| Crystal | Symmetry | System | Theory | Remark | Result |
|---|---|---|---|---|---|
| Ni₃Sn | Pmmn | a < b setting | DFT (PBEsol) | not checked against measurements | ħ²ω_p² (Drude, E ∥ a) 23.4 eV²; squared Drude plasma frequency (ħω_p)² along b 16.3 eV²; ħ²ω_p² (Drude, E ∥ c) 20.9 eV² |
| C at the Σ13 (431)[-111] symmetric tilt grain boundary in fcc Cu | - | interstitial, 1.02 solute atoms per nm² | r2SCAN + Landauer transport | this method missed its lab check on pure metals' clean boundaries; the solute changed the boundary's structure; may not be converged | excess specific resistance relative to the clean boundary 0.116 fΩ m²; area-specific resistance 0.258 fΩ m²; 1 − T̄ (T̄ = mean electron transmission probability) 23.0 %; area-normalised Landauer conductance, G/A 0.8915 ×10¹⁵ S/m² |
| amorphous InGaZnO_x (In/Ga/Zn molar ratio 1/3/6) | - | Zn atom (bonded to 4 O; 3.79 Å from the defect) at interstitial H (charge -1; as H on metal; nearest metals Ga at 1.6 Å, Zn at 2.1 Å, In at 2.7 Å, Zn at 3.2 Å and Ga at 3.3 Å) | DFT (r2SCAN) | not checked against measurements; a learned potential made the glass; usually not the lowest form at this charge; includes a lasting rearrangement of the glass; without the cell's charged background, about 0.2 eV higher per unit of positive charge; with the core hole its sign may differ | initial-state Zn 1s binding energy relative to the average for zinc in the defect-free film -0.42 eV; change in the atom's initial-state Zn 1s binding energy on introducing the defect -0.20 eV |
| fluorinated bixbyite Y2O3(111), with 3.1 F per nm² | - | reaction Y* + F* + Hhfac(g) → Y(hfac)* + HF(g) at a top Y atom (originally bonded to 3 O and 3 F), 1.94 nm² cell | HSE06-D3(BJ)//r2SCAN+rVV10 | not checked against measurements; a state may be metastable | ligand-uptake reaction energy 0.11 eV |
| CH₃I adsorbed on C49 TiSi₂(021) with Si termination (a < c < b setting) | - | - | detailed balance with unit sticking on optB88-vdW//rev-vdW-DF2 | the same calculation in rev-vdW-DF2 missed its lab check on binding energies | common logarithm of the desorption rate coefficient k_des in s⁻¹ at 200 °C 9.9; common logarithm of the desorption rate coefficient k_des in s⁻¹ at 300 °C 10.7; common logarithm of the desorption rate coefficient k_des in s⁻¹ at 400 °C 11.3 |
| CH₃ on the (0001) surface of ruthenium | - | - | RPBE//rev-vdW-DF2 | the same calculation in rev-vdW-DF2 missed its lab check | ΔE_ads (negative for stable adsorption) -1.78 eV; formation energy with CH₄(g) and H₂(g) as reference states 0.59 eV |
| amorphous InGaZnO4 of low density (4.75 g/cm³) | - | O atom (bonded to 2 In and 2 Zn; 2.95 Å from the defect) at an O vacancy holding one H (charge -1; as H on metal; the missing O was bonded to 3 In; nearest metals In at 2.0 Å, In at 2.2 Å, In at 2.3 Å, Ga at 3.2 Å and Zn at 3.6 Å) | DFT (r2SCAN) | such values missed their lab check; a learned potential made the glass; it may ionize in a larger cell; metals trap two of the electrons, and in HSE06 such forms are almost never as stable as charge +1; the sign means little, as η is near 1 | oxygen-17 quadrupolar coupling C_Q -2.17 MHz; EFG asymmetry parameter η 0.90 |
| fcc Cu(111) / one sheet of 2H-MoS2 / fcc Cu(111) junction | - | listed from the bottom up, matched at 19:12:19 surface cells, strained by up to 0.1%, each crystal's close-packed rows turned from the last one's by 7° then 7°, the two leads twinned, taking the sheet's zigzag rows | r2SCAN + Landauer transport | this method missed its lab check on sharp joins of pure metals; an idealized interface | area-specific resistance 2.29 fΩ m²; 1 − T̄ (T̄ = mean electron transmission probability) 72.0 %; area-normalised Landauer conductance, G/A 0.3148 ×10¹⁵ S/m² |